DFT results

an unsupported 3-cation-layer (111) slab cleaved from ferroelectric o-Hf0.5Zr0.5O2 (Pca21) (polarization along the c axis, alternating Hf/Zr layers, coverage of 4 H2O per 45 Å² on each surface) was studied in r2SCAN+rVV10 (remark: not checked against measurements; includes the effect of the field from its faces' net charge), where its excess stress per surface in the direction of the 7.14 Å cell edge (positive values tensile) equals -0.82 N/m, its excess in-plane normal force per unit width per face perpendicular to the 7.14 Å cell edge (positive in tension) equals 0.00 N/m and its absolute excess shear stress per surface along the 7.14 Å lattice vector equals 0.29 N/m.